Q: What does r2SCAN with HSE06 band edges give for yttrium monosulfide/beryllium telluride (110) (remark: this method failed its lab check)?
A: The electron barrier is 1.75 eV and the hole barrier is 0.66 eV.

Task: estimate the r2SCAN with HSE06 band edges result for TaNi₂Ga/gallium nitride (0001) (remark: this method failed its lab check).
Answer: electron barrier 1.07 eV and hole barrier 2.08 eV

Q: What does r2SCAN+rVV10 give for Ru(0001) on V-ended SrVO3(001) (cubic perovskite structure)?
A: The work of separation is 2.16 J/m², the work of adhesion (at most twice the metal's surface energy) is 2.16 J/m², the contact angle is 109 degrees and the spacing is 1.97 Å.

Task: estimate the r2SCAN with HSE06 band edges result for platinum ditelluride/SiGe (001) (remark: this method failed its lab check).
Answer: electron barrier 0.63 eV and hole barrier 0.40 eV

Task: estimate the r2SCAN with HSE06 band edges result for molybdenum disilicide/indium phosphide (110) (remark: this method failed a lab check: a barrier's change between two contacts on one III–V crystal; this method failed a lab check: a barrier's change between two nitrides or other such compounds on Si or Ge).
Answer: electron barrier 0.35 eV and hole barrier 0.99 eV

Q: What does r2SCAN+rVV10 give for the zirconium (0001)/bismuth oxychloride (001) interface (remark: this method failed a lab check: work of separation)?
A: The work of separation is 1.48 J/m².

Task: estimate the r2SCAN+rVV10 result for the molybdenum phosphide (0001)/Ag₂GeS₃ (010) interface.
Answer: shortest distance across 2.40 Å and interface dipole -1.06 eV

Q: What does r2SCAN+rVV10 give for molybdenum (100)/ML molybdenum diselenide (remark: the sheet didn't stay whole)?
A: The unrelaxed work of separation is 2.243 J/m², the spacing is 2.246 Å, the work function of the contact is 3.916 eV and the change of vacuum level on adding the sheet is 0.603 eV.

Q: What does r2SCAN+rVV10 give for the zirconium monosilicide (111)/tellurium (101̄0) interface (remark: this method failed a lab check: work of separation)?
A: The work of separation is 1.27 J/m².

Q: What does r2SCAN+rVV10 with HSE06 band edges give for niobium dioxide (100) covered by copper (110) (remark: this method failed a lab check: a barrier's change between two metals on one substrate)?
A: The electron barrier is 0.58 eV and the hole barrier is 0.94 eV.

Q: What does a dielectric-dependent hybrid + SOC give for the junction between β-Al₀.₇₅In₀.₅Ga₀.₇₅O₃ and β-Al₀.₂₅Ga₁.₇₅O₃, coherently strained to (001)-oriented β-Al₀.₂₅Ga₁.₇₅O₃?
A: The electron barrier from the first layer into the second is 0.162 eV, the calculated first layer's gap is 4.993 eV and the calculated second layer's gap is 5.297 eV.

Task: estimate the r2SCAN+rVV10 result for an yttrium (0001)/strontium fluoride (111) stack (remark: this method failed a lab check: a work of adhesion's change between two substrates).
Answer: work of separation 0.68 J/m², work of adhesion (at most twice the metal's surface energy) 0.68 J/m² and contact angle 116 degrees

Q: What does r2SCAN+rVV10 give for a tin (100)/Al-terminated Nb₂AlC (0001) stack?
A: The work of separation is 1.79 J/m² and the spacing is 2.51 Å.

Q: What does r2SCAN+rVV10 with HSE06 band edges give for R-3c Ga2O3(01-12) on P2/c InTaO4(010)?
A: The valence offset (film less substrate) is 0.78 eV and the conduction offset (film less substrate) is 0.06 eV.

Task: estimate the r2SCAN+rVV10 result for the beryllium (101̄0)/triclinic HZO (101) [baddeleyite (-101)] interface.
Answer: shortest distance across 1.62 Å and interface dipole 1.30 eV

Q: What does r2SCAN+rVV10 with HSE06 band edges give for nickel disilicide (110)/ML germanium monosulfide (remark: this method failed a lab check: a barrier's change between two contacts, against spectra)?
A: The electron barrier is 1.21 eV and the hole barrier is 1.189 eV.